Simulation summary

Compound  Symmetry  System  Method  Remark  Result
tetragonal Ni₄Cu₃  I4/mmm  under biaxial strain of +1.5% in the (001) plane  r²SCAN  -  density of states within about 0.2 eV of the Fermi level 0.925 states/eV per atom; spin polarisation near the Fermi level -63.41 %; largest spin moment on one atom 0.678 μB; energy relative to the unstrained cell 2.506 meV/atom; mean in-plane stress, positive in tension 2.448 GPa
double perovskite Sr₂FeMoO₆  I4/m  -  GGA-PBEsol  -  density of states within about 0.2 eV of the Fermi level 0.183 states/eV per atom; spin polarisation near the Fermi level -99.68 %; largest spin moment on one atom 3.687 μB
monoclinic SrCaPd₂Al₄Si₂  C2  under biaxial strain of -1.2% in the (100) plane  HSE03+SOC  -  density of states within about 0.2 eV of the Fermi level 0.238 states/eV per atom
Sr3Al  P4/mmm  -  TM  -  density of states within about 0.2 eV of the Fermi level 0.977 states/eV per atom; mean Fermi velocity 3.236 10⁵ m/s
tetragonal SrPd₂SnP  I4mm  under biaxial strain of -2.4% in the (001) plane  r²SCAN  -  density of states within about 0.2 eV of the Fermi level 0.468 states/eV per atom; energy relative to the unstrained cell 8.950 meV/atom; mean in-plane stress, positive in tension -2.763 GPa
trigonal Zr₃SSe₃Te₂  P3m1  (0001) in-plane biaxial strain of +2.4%, no out-of-plane cell relaxation  LDA  -  density of states within about 0.2 eV of the Fermi level 0.209 states/eV per atom
TaNbS4  P2/m  -  optB88-vdW  -  density of states within about 0.2 eV of the Fermi level 0.574 states/eV per atom
hexagonal TaVIr₆  P6̄m2  -  r²SCAN  -  density of states within about 0.2 eV of the Fermi level 0.341 states/eV per atom
hexagonal CaInSb  P6₃/mmc  pressurized to 2 GPa  HSE06  -  density of states within about 0.2 eV of the Fermi level 0.430 states/eV per atom
Cu4LiAl  C2/m  +2% uniaxial strain along [001], other dimensions held  vdW-DF2  -  density of states within about 0.2 eV of the Fermi level 0.307 states/eV per atom; energy relative to the unstrained cell 1.786 meV/atom; uniaxial stress, positive in tension 2.150 GPa
rhombohedral Hf₂GaC  R3m  pressurized to 4 GPa  SCAN+rVV10  doubtful: the average over energy may be far from the value at the Fermi level itself, and can even change the other way  density of states within about 0.2 eV of the Fermi level 0.247 states/eV per atom
rhombohedral P  -  uniaxially strained by +0.5% along [11̄00]  r²SCAN  -  density of states within about 0.2 eV of the Fermi level 0.135 states/eV per atom
cubic Y₃GeN  Pm3̄m  -  HSE06  -  density of states within about 0.2 eV of the Fermi level 0.449 states/eV per atom
tetragonal Pt₂Pd₃Cu  P4/mmm  uniaxially strained by +0.8% along [100]  r²SCAN  -  density of states within about 0.2 eV of the Fermi level 1.423 states/eV per atom; energy relative to the unstrained cell 0.444 meV/atom; uniaxial stress, positive in tension 1.279 GPa
monoclinic WO₂  C2/c  -  rev-vdW-DF2  -  density of states within about 0.2 eV of the Fermi level 0.360 states/eV per atom
tetragonal CoNi₂Ga₃  P4/mmm  -  LDA  -  density of states within about 0.2 eV of the Fermi level 0.535 states/eV per atom
hexagonal V₃Hf₃GeSi₂  P6̄2m  -  r²SCAN  -  density of states within about 0.2 eV of the Fermi level 0.615 states/eV per atom
Pt5Sn2  P4/mmm  +2% uniaxial strain along [110]  HSE06  -  density of states within about 0.2 eV of the Fermi level 0.155 states/eV per atom
orthorhombic LaY₂RhPd₂In₃  Amm2  -  GGA-PBEsol  -  density of states within about 0.2 eV of the Fermi level 0.716 states/eV per atom
tetragonal Ti₅Mo₄Ir  P4/mmm  -  r2SCAN-L  -  density of states within about 0.2 eV of the Fermi level 1.349 states/eV per atom
hexagonal VNi₃Si₂  P6̄m2  -  LDA  -  density of states within about 0.2 eV of the Fermi level 0.774 states/eV per atom
NaNbF3  Imma  -  LDA  doubtful: a missing or small moment may come from starting with too little spin, or none  density of states within about 0.2 eV of the Fermi level 0.646 states/eV per atom
orthorhombic Cd₂Sn₂Se₃Te  Amm2  -  r2SCAN+rVV10  -  density of states within about 0.2 eV of the Fermi level 0.205 states/eV per atom
AgCu5P  P4/mmm  -  GGA-PBEsol  -  density of states within about 0.2 eV of the Fermi level 0.338 states/eV per atom
orthorhombic LaCoH₅  Immm  pressurized to 8 GPa  LDA  -  density of states within about 0.2 eV of the Fermi level 0.102 states/eV per atom
rhombohedral Sc₄PtNi₂Al  R3̄m  under biaxial strain of -1% in the (0001) plane  GGA-PBEsol  -  density of states within about 0.2 eV of the Fermi level 0.697 states/eV per atom; energy relative to the unstrained cell 2.057 meV/atom; mean in-plane stress, positive in tension -1.969 GPa
tetragonal Au₄CuBi₄  I4̄2m  pressurized to 2 GPa  HSE06  -  density of states within about 0.2 eV of the Fermi level 0.393 states/eV per atom
TiTaMo5  Fmm2  -  LDA  -  density of states within about 0.2 eV of the Fermi level 0.806 states/eV per atom
tetragonal Ni₃Cu₅  P4mm  uniaxial [110] strain of +2%, laterally clamped  v2-sregTM  -  density of states within about 0.2 eV of the Fermi level 0.909 states/eV per atom
orthorhombic Au₃Cu  Pmmn  -  HSE06  -  density of states within about 0.2 eV of the Fermi level 0.261 states/eV per atom; energy relative to the Pm-3m structure 18.46 meV/atom
tetragonal Sr₅CaAl₄  P4/mmm  -  GGA-PBEsol  -  density of states within about 0.2 eV of the Fermi level 0.750 states/eV per atom
hexagonal Ni₂In  -  -  LDA  -  density of states within about 0.2 eV of the Fermi level 0.697 states/eV per atom